Calculated properties

Within r²SCAN + spin-orbit coupling, SrNbO2N (strontium niobium oxynitride) (P4mm, #99) is found to have a valence spin splitting of 25 meV and a conduction spin splitting of 0.00 meV.
K4ZnO3 (P-1, #2) was studied in r²SCAN + spin-orbit coupling, where its valence spin splitting equals 0.00 meV, its valence spin splitting coefficient α equals 0.00 eV Å, its conduction spin splitting equals 0.00 meV and its conduction spin splitting coefficient α equals 0.00 eV Å.
Ca6Si6O17(OH)2 xonotlite (P-1, #2) was studied in r²SCAN + spin-orbit coupling, where its valence spin splitting equals 0.00 meV, its valence spin splitting coefficient α equals 0.00 eV Å, its conduction spin splitting equals 0.00 meV and its conduction spin splitting coefficient α equals 0.00 eV Å.
C19H13Br2N3O2 (C2/c, #15) was studied in r²SCAN + spin-orbit coupling, where its valence spin splitting equals 0.00 meV, its valence spin splitting coefficient α equals 0.00 eV Å, its conduction spin splitting equals 0.00 meV and its conduction spin splitting coefficient α equals 0.00 eV Å.
C30H38N4O6S2 (P-1, #2) was studied in r²SCAN + spin-orbit coupling, where its valence spin splitting equals 0.00 meV, its valence spin splitting coefficient α equals 0.00 eV Å, its conduction spin splitting equals 0.00 meV and its conduction spin splitting coefficient α equals 0.00 eV Å.
Pd2In2O7 (Fd-3m) was studied in r²SCAN + spin-orbit coupling, where its valence spin splitting equals 0.00 meV, its valence spin splitting coefficient α equals 0.00 eV Å, its conduction spin splitting equals 0.00 meV and its conduction spin splitting coefficient α equals 0.00 eV Å.
Within r²SCAN + spin-orbit coupling, Na4PbGe2Se6 (C2, #5) is found to have a valence spin splitting of 29 meV and a conduction spin splitting of 190 meV.
Rb2CeAg2S4 (C2/m, #12) was studied in r²SCAN + spin-orbit coupling, where its valence spin splitting equals 0.00 meV, its valence spin splitting coefficient α equals 0.00 eV Å, its conduction spin splitting equals 0.00 meV and its conduction spin splitting coefficient α equals 0.00 eV Å.
Within r²SCAN + spin-orbit coupling, CaSeO4·2H2O (C2/c) is found to have a valence spin splitting of 0.00 meV, a valence spin splitting coefficient α of 0.00 eV Å, a conduction spin splitting of 0.00 meV and a conduction spin splitting coefficient α of 0.00 eV Å.
CsNa2BS3 (Pmmn, #59) was studied in r²SCAN + spin-orbit coupling, where its valence spin splitting equals 0.00 meV, its valence spin splitting coefficient α equals 0.00 eV Å, its conduction spin splitting equals 0.00 meV and its conduction spin splitting coefficient α equals 0.00 eV Å.
CsYCuBr5 (C2/c, #15) was studied in r²SCAN + spin-orbit coupling, where its valence spin splitting equals 0.00 meV, its valence spin splitting coefficient α equals 0.00 eV Å, its conduction spin splitting equals 0.00 meV and its conduction spin splitting coefficient α equals 0.00 eV Å.
Within r²SCAN + spin-orbit coupling, FrLi2As (Pmmn, #59) is found to have a valence spin splitting of 0.00 meV, a valence spin splitting coefficient α of 0.00 eV Å, a conduction spin splitting of 0.00 meV and a conduction spin splitting coefficient α of 0.00 eV Å.